First-principles data

When interstitial O in HfAs$_{2}$ [Pnma] is calculated with DFT (r2SCAN), the total magnetic moment of the cell with one extra O atom relative to the pristine cell is 0.00 Bohr magnetons. We ran r²SCAN+rVV10 on Hg$_{8}$Cd$_{7}$PtTe$_{8}$Se$_{8}$ [P1] and found that its shear modulus of elasticity is 12 GPa and its elastic modulus is 32 GPa.